Computed values

Na₃InCo₂O₆ in C2/m, No. 12 was studied in DFT (r2SCAN) (remark: doubtful: it includes the strain energy of another functional's geometry), where its formation energy per atom equals -1.66 eV/atom.
ordered Ga₀.₂₅Al₀.₇₅Sb₀.₅As₀.₅ in Pm, No. 6 was studied in SCAN (remark: doubtful: it includes the strain energy of another functional's geometry), where its formation energy per atom equals -0.34 eV/atom.
PrCoMnSi2 in I-4m2 was studied in DFT (PBEsol), where its formation energy per atom equals -0.64 eV/atom.
A two-dimensional structure of Hf₂ZrS₆ in P3̄1m, No. 162 (1-layer-thick film) was studied in PBE+D3(BJ), where its formation energy per atom equals -1.59 eV/atom.
Ga₄Al₂As₅P in P1, No. 1 was studied in PBEsol+D3, where its formation energy per atom equals -0.35 eV/atom.
Within PBE+D3(BJ), ordered BiSbSe₀.₅Te₂.₅ in Pm, No. 6 is found to have a formation energy per atom of -0.20 eV/atom.
Within PET-OMat-S (machine-learned potential), Rb2S in Pnma is found to have a formation energy per atom of -0.98 eV/atom. As measured, Rb2S (cubic, Fm-3m) has a formation enthalpy of -361.1 kJ/mol (298 K).
Na₂PdAs₂ in Cmcm, No. 63 was studied in DFT (PBE), where its formation energy per atom equals -0.44 eV/atom.
Within DFT (PBE), SnSiO4 in C2 is found to have a formation energy per atom of -1.99 eV/atom.
ordered Cd₀.₅Mg₀.₅S₀.₅Te₀.₅ in P3m1, No. 156 was studied in PBE+D3 (remark: doubtful: it includes the strain energy of another functional's geometry), where its formation energy per atom equals -0.79 eV/atom.
Within DFT (PBEsol), ordered In₀.₅Ga₀.₅P₀.₅As₀.₅ in Cm, No. 8 is found to have a formation energy per atom of -0.23 eV/atom.
Within PET-OMat-S (machine-learned potential), ordered In₀.₅Al₀.₅As₀.₅Sb₀.₅ in P222₁, No. 17 is found to have a formation energy per atom of -0.21 eV/atom.
Within DFT (PBEsol), ordered W₀.₅Mo₀.₅ in Ama2, No. 40 is found to have a formation energy per atom of 0.10 eV/atom.
K2WCl6 in Fm-3m was studied in DFT (PBEsol) (remark: doubtful: it includes the strain energy of another functional's geometry), where its formation energy per atom equals -1.37 eV/atom. Experimentally, K2WCl6 (Fm-3m) has a formation enthalpy of -1359 kJ/mol, or -1.565 eV/atom (298 K, combustion calorimetry).
Within DFT (PBE), In2GaB3N3P3 in P31m is found to have a formation energy per atom of -0.21 eV/atom.
ordered SnZr₀.₅Ti₀.₅O₃ in P4mm, No. 99 was studied in SevenNet-l3i5 (machine-learned potential), where its formation energy per atom equals -2.32 eV/atom.
Within DFT (r2SCAN), TiPI in P3m1, No. 156 (remark: doubtful: it includes the strain energy of another functional's geometry) is found to have a formation energy per atom of -0.75 eV/atom.
monoclinic GaAlO₃ was studied in PBE+D3 (remark: doubtful: it includes the strain energy of another functional's geometry), where its formation energy per atom equals -2.48 eV/atom.
Within DFT (r2SCAN), a two-dimensional structure of TiSnPtSe₆ in Cm, No. 8 (1-layer-thick film) (remark: doubtful: it includes the strain energy of another functional's geometry) is found to have a formation energy per atom of -0.67 eV/atom.
Within DFT (PBEsol), Sc₅AlN₆ in P31m, No. 157 is found to have a formation energy per atom of -1.80 eV/atom.
Al5InAs5P in Cm was studied in DFT (PBE), where its formation energy per atom equals -0.46 eV/atom.
Ni2GeSi in P21/m was studied in DFT (LDA) (remark: doubtful: it includes the strain energy of another functional's geometry), where its formation energy per atom equals -0.47 eV/atom.
Within MACE-MPA-0 (machine-learned potential), In₃Al₂GaP₂As₄ in C2, No. 5 is found to have a formation energy per atom of -0.34 eV/atom.
Within AM05, ordered Sc₀.₅In₀.₂₅Al₀.₂₅N in Pmmm, No. 47 is found to have a formation energy per atom of -1.12 eV/atom.